DFT results

## gas-phase dissociative electron attachment e⁻ + W(O)Me2 → W(O)Me⁻ + CH3
CCSD(T)//ωB97X-D3(BJ) results
remark: not checked against measurements; a ground state's spin is unsure
thermochemical threshold energy at 0 K: 1.79 eV

## the gas-phase ion-pair formation e⁻ + Ni(CO)2(thf) → Ni(CO)2⁻ + THF⁺ + e⁻, thf: tetrahydrofuran
PBE0-D3(BJ)//ωB97X-D3(BJ) results
remark: not checked against measurements; the double hybrid and the other functionals disagree
thermochemical threshold energy at 0 K: 9.12 eV

## gas-phase ion-pair formation e⁻ + SnF4(NMe3) → SnF4⁻ + NMe3⁺ + e⁻
ωB97M-V//ωB97X-D3(BJ) results
remark: not checked against measurements
thermochemical threshold energy at 0 K: 6.73 eV

## gas-phase dissociative electron attachment e⁻ + MoMeF5 → MoF5 + CH3⁻
B2GP-PLYP-D3(BJ)//ωB97X-D3(BJ) results
remark: not checked against measurements
thermochemical threshold energy at 0 K: 1.11 eV

## the gas-phase dissociative electron attachment e⁻ + MgH(vinyl) → MgH⁻ + C2H3
B2GP-PLYP-D3(BJ)//ωB97X-D3(BJ) results
remark: not checked against measurements
thermochemical threshold energy at 0 K: 2.35 eV

## gas-phase electron-impact dissociative ionization e + SiHClBrI → SiHClBr⁺ + I + 2e
CCSD(T)//ωB97X-D3(BJ) results
remark: not checked against measurements
thermochemical threshold energy at 0 K: 10.76 eV

## gas-phase dissociative electron attachment e⁻ + GeH2(NMe2) → GeH(NMe2)⁻ + H
B2GP-PLYP-D3(BJ)//ωB97X-D3(BJ) results
remark: not checked against measurements
thermochemical threshold energy at 0 K: 1.43 eV

## gas-phase ion-pair formation e⁻ + AsCl2(OEt) → AsCl(OEt)⁺ + Cl⁻ + e⁻
r2SCAN-D4//ωB97X-D3(BJ) results
remark: not checked against measurements
thermochemical threshold energy at 0 K: 7.46 eV